Crystal	Symmetry	Case	Method	Remark	Result
a free-standing (101) film of 3 cation layers cut from rutile (P42/mnm) GeO2	-	bare	r2SCAN+rVV10	not checked against measurements; it may have no barrier to the lower form; only metastable	mean effective coordination number CN_eff for cation plane 1 from the top surface and its counterpart from the bottom surface 4.0; mean effective coordination number CN_eff for cation plane 2 from the top surface and its counterpart from the bottom surface 6.0
zinc-blende SiGe	F-43m	vacancy of Si, an ordered alloy, net spin 2 μB at charge 0 and 3 μB at charge -1, in a metastable form at charge 0	r2SCAN	the spin is unsure; such values missed their lab check	Franck–Condon shift dFC in charge state 0, from the geometry of charge state -1 0.03 eV; dimensionless Huang–Rhys coupling constant S for the defect relaxing in charge state 0 from its charge -1 geometry 2.9; effective phonon energy ħΩ in charge state 0, along the 0/-1 configuration coordinate 11 meV; Franck–Condon shift dFC in charge state -1, from the geometry of charge state 0 0.05 eV; dimensionless Huang–Rhys coupling constant S for the defect relaxing in charge state -1 from its charge 0 geometry 3.4; effective phonon energy ħΩ in charge state -1, along the 0/-1 configuration coordinate 14 meV
uncovered (0001) face of ruthenium	-	C atom (in C2H5; bonded to 2 H and C, and to 2 Ru of the surface) of reacted EtI (split into C2H5 (on Ru) and I (on Ru)), surface concentration Γ = 0.99 nm⁻²	r2SCAN on r2SCAN+rVV10 geometries	other products may be lower	net Bader charge of the carbon atom in the ground state -0.24 e; net Bader charge of the core-ionized carbon atom, core-hole charge included -1.06 e; Bader electron gain ΔN of the adsorbate in response to core ionization (overestimates the transferred charge) 0.74
homogeneous gas reaction in which Rh(CH2CHCH2)3 and BH3 swap ligands to yield RhH(CH2CHCH2)2 and BH2CH2CHCH2	-	-	PBE0-D3(BJ)//ωB97X-D3(BJ)	not checked against measurements; a lower saddle may exist	singlet TS enthalpy at 298 K with respect to the isolated reactants (step 2 of 2) -34.2 kJ/mol
bare W(110)	-	(tert-butylimido)tris(dimethylamido)tantalum adsorbed, 1.13 nm² cell	optB88-vdW//r2SCAN+rVV10	not checked against measurements	energy change on adsorption of the intact molecule (negative if bound) -4.01 eV
fluorinated β-Ga2O3(010), with 2.9 terminal F and 8.7 bridging F per nm²	-	etch step HCl(g) → Cl (on 1 Ga) + H (on 1 F) (HCl splitting its H-Cl bond, starting over Ga and O), 1.37 nm² surface cell	r2SCAN+rVV10	the path only exchanges a proton, and ends with the molecule whole; the surface is metastable, as it has a lower form	outward dipole moment of the cell at the TS relative to the unreacted surface 0.19 e Å; dipole change Δμ per cell along the outward surface normal (adsorbed-product state minus starting surface) 0.23 e Å
Ir(111), with a quarter layer of O in fcc hollows (2×2)	-	Co atom (in C10H10Co2O4; bonded to 3 C and Co, and to 4 Ir of the surface) of reacted dicobalt hexacarbonyl tert-butylacetylene (split into C10H10Co2O4 (on Ir), CO (on Ir and O) and CO2 (with O from the slab, with no bond to the surface)), coverage 0.98 per nm²	PBEsol ΔSCF on r2SCAN+rVV10 geometries	not checked against measurements; other products may be lower; less sure for a transition metal in a compound	core-level Co 2p3/2 binding-energy shift (relative to Co bonded to 5 C and Co in gaseous CCTBA, after adding the adsorbate-free surface's work function) -2.18 eV
clean (111) facet of Cu	-	reaction Hf(NEtMe)4 → C12H31HfN4* + H* (by C-H scission; Hf(NEtMe)4 = tetrakis(ethylmethylamido)hafnium) at a full inhibitor layer of ethanol (bound by EtOH → C2H5O* + ½ H2; 4.7 per nm²), less one molecule per cell,, 1.48 nm² supercell	r2SCAN+rVV10	not checked against measurements; a product has no bond to the surface, and might desorb	reaction energy to the adsorbed products, relative to the separated reactants 0.08 eV
short-circuited TiN(111)/Al0.67Sc0.33N(0001)/TiN(111) capacitor with a wurtzite film and Ti-terminated electrodes	-	8 cation planes thick, ordered alloy with zigzag chains of the rarer cation, at -1% biaxial strain, rock-salt TiN strained to fit the film, abrupt single-domain model, planes counted from the interface that the polarization points away from	r2SCAN+rVV10	not checked against measurements; the electrode is strained by up to 6.5%	mean QTAIM charge of the cations in cation plane 7 2.22 e; mean QTAIM charge of the cations in cation plane 8 1.75 e
fcc Rh(111)/TiN(111)/fcc Rh(111) junction with 3 atomic layers of N-terminated rock-salt TiN	-	stacking sequence from the bottom, 9:7:9 surface-cell match, coherency strain at most 1.2%, relative azimuthal rotation of close-packed rows between neighbours 19° then 19°, untwinned leads of identical orientation	r2SCAN + Landauer transport	this method missed its lab check on sharp joins of pure metals; an idealized interface; it has moments that may be an artifact	ASR (area-specific resistance) 2.71 fΩ m²; electron reflection coefficient R (mean) 85.6 %; Landauer conductance divided by cross-sectional area 0.3160 ×10¹⁵ S/m²
selenium–lanthanum neutral-atom pair in isolation	-	lowest-energy electronic solution found, classical scattering integral over the repulsive part of the pair potential, energy as ECM	scalar-relativistic LDA	not checked against measurements	MTCS at 100 eV 5.27 Å²; MTCS at 300 eV 3.27 Å²; MTCS at 1000 eV 1.78 Å²; MTCS at 3000 eV 0.938 Å²
HZO (HfZrO4)	Pc	substitutional W impurity at the Hf site (WHf), net spin moment: 0 μB for charge +2, 1 μB for charge +1	HSE06	the host also self-traps holes; such energies were too low in their lab check	Eem for hole capture at q = +1 (vertical, if radiative) 2.10 eV; vertical hole photoionization energy of the defect in charge state +2 4.03 eV
O vacancy in amorphous In–Zn–O with a cation ratio In:Zn of 1:2	-	simulation cell of 156 atoms, sample ID 5, Fermi level at the conduction band bottom, energies vs. ½O2	HSE06	a learned potential made the glass; not checked against measurements; the highest saddle's energy is only estimated	E_form,min + E_mig (long-range), charge +2 3.06 eV
SiH3OCH3* on Si-terminated TaSi2(10-12)	-	-	rev-vdW-DF2	this method missed its lab check on binding energies	harmonic Gibbs free energy of adsorption at 10 Pa and 200 °C 0.10 eV; harmonic Gibbs free energy of adsorption at 10 Pa and 300 °C 0.36 eV; harmonic Gibbs free energy of adsorption at 10 Pa and 400 °C 0.63 eV
C	Fd-3m	In on C's site, charge +1, 2 unpaired electrons, no free-carrier scattering	HSE06 (partly with r2SCAN force constants) + T-matrix and Boltzmann transport	the same calculation in r2SCAN missed its lab check on dopants that give free carriers; leaves out scattering by the defect's spin or reorientation; rough, as it's largely extrapolated to long waves; rough, as its spin state depends on the k-points	lattice thermal conductivity (LTC) with 1 × 10^21 defects/cm^3 at room temperature 99.0 W/(m·K)
In-Zn-O in the amorphous phase (In:Zn at. ratio 2:1)	-	In atom (bonded to 5 O; 3.69 Å from the defect) at interstitial H (charge -1; as H on metal; nearest metals Zn at 1.6 Å, In at 2.1 Å, In at 3.1 Å, In at 3.6 Å and Zn at 3.6 Å)	LAK on r2SCAN geometries	such values missed their lab check, which had only other elements; a learned potential made the glass; usually not the lowest form at this charge	¹¹⁵In NMR quadrupolar coupling parameter C_Q -178 MHz